Computed values

When ScI2(OH)⁻(g) → ScI2(g) + OH⁻(g) is calculated with ωB97M-V//ωB97X-D3(BJ) (remark: not checked against measurements; unsure, as CCSD(T) disagrees), the dissociation energy at 0 K is 5.25 eV.
We ran PBEsol on r²SCAN+rVV10 geometries on a 180° domain wall on (11-20) in wurtzite-type ZnO containing an O vacancy (armchair inversion domain boundary, charge state +2, one defect per 116 Å² of wall area) (remark: not checked against measurements; uncorrected for its images' field, which can attract the wall) and found that its Eb to the domain wall (positive if attractive) is 0.171 eV and its magnitude of ΔE between the domains on either side of the wall is 0.000 eV.
When Y on Zr's site in monoclinic ZrO2 [P21/c] is calculated with r²SCAN, the Bader charge of the Y atom in charge state -1 is 2.23 e.
When vanadium substituting for In in zinc blende InAs is calculated with r²SCAN+rVV10 with HSE06 band edges (remark: this method missed its lab check), the only stable charge state is 0.00 e.